Calculated properties

indium gallium aluminum phosphide InGa₂AlP₄ [Cm], biaxially strained by -2% in the (010) plane
functional: GLLB-SC
calculated Eg: 2.22 eV